Simulation summary

Q: What does DFT (PBEsol) give for the (11-20) NiRu2 surface (P-3m1) (slab thickness = 3.9 Å)?
A: The ⟨dNN⟩ is 2.419 Å, the geometric slab thickness excluding atomic radii is 2.404 Å and the minimum nearest-neighbour distance is 2.295 Å.